Formula	Case	Theory	Remark	Effective screening length [Å]
a shorted capacitor of polar (Pca21) Hf0.5Zr0.5O2 (001) between Ti-ended TiN(111) electrodes	8 cation planes thick, ordered alloy, rock-salt TiN strained to fit the film, abrupt single-domain model, polarization counted from cubic fluorite, with 1/2 O added for each outermost cation at its top interface, at the top electrode	r2SCAN+rVV10	this method missed its lab check; includes any change in the interface's bonding	0.025
slab of Pca2_1 Hf0.5Zr0.5O2(001) in contact on both sides with the Si face of short-circuited CoSi2(001) electrodes	16 cation planes thick, ordered alloy, fluorite-type CoSi2 strained to fit the film, abrupt single-domain model, polarization counted from cubic fluorite	r2SCAN+rVV10	this method missed its lab check; the electrode is strained by up to 5.1%; includes any change in the interface's bonding	0.001